MgHfRuRh (F-43m) was studied in BEEF-vdW, where its V/N equals 16.3 A^3/atom.

Within rVV10, InGaSe2Te (Cm) (-1.5% biaxial strain in the (001) plane) is found to have a V/N of 28.6 A^3/atom.